Computed values

At the HSE06 on r²SCAN geometries level, an O atom (bonded to 3 Ga and 1 Zn; to 2 Ga and 1 Zn without the defect; 3.37 Å from the defect) at an O vacancy with one H 2.1 Å away (charge -1; as H on metal; the missing O was bonded to 3 Ga; the metals nearest to the vacant site are Ga at 1.5 Å, Ga at 1.7 Å, Ga at 2.5 Å, Ga at 3.5 Å and Zn at 3.5 Å) in amorphous Ga-Zn oxide (Ga:Zn = 5:1) (remark: such values missed their lab check; a learned potential made the glass; metals trap two of the electrons) shows a C_Q (e²qQ/h) of ¹⁷O of -2.86 MHz.
At the DFT (r2SCAN) level, an O atom (bonded to 3 In and 1 Zn; 3.17 Å from the defect) at an O vacancy with one H 3.3 Å away (charge -1; as H on metal; the missing O was bonded to 3 In and 1 Zn; the metals nearest to the vacant site are In at 1.8 Å, In at 1.9 Å, In at 2.0 Å, In at 3.4 Å and In at 3.5 Å) in amorphous indium-zinc oxide (2:1 In:Zn) (remark: such values missed their lab check; a learned potential made the glass; metals trap two of the electrons, and in HSE06 such forms are almost never as stable as charge +1; the sign means little, as η is near 1) shows a C_Q (e²qQ/h) of ¹⁷O of 3.95 MHz and a ηQ of 0.95.